DFT results

Formula  Symmetry  System  Method  Result
ordered InAs0.25Sb0.75  #2  neutral antisite In on the Sb sublattice (In_Sb) (site 2 of 2), 32-atom supercell  HISS  density of states within about 0.4 eV of the Fermi level 0.383 states/eV per atom
TiCo2Al  #44  (100) face, thickness t = 9.2 Å  PET-OMat-S (machine-learned potential)  surface energy 2.34 J/m²